First-principles data

Calculations on orthorhombic Mn₂Fe₃Al₃ (Pmmm, #47) with DFT (PBEsol) (remark: doubtful: it relaxed to a cell whose proportions differ from the given one's by over 8%) yield a formation enthalpy of -0.20 eV/atom.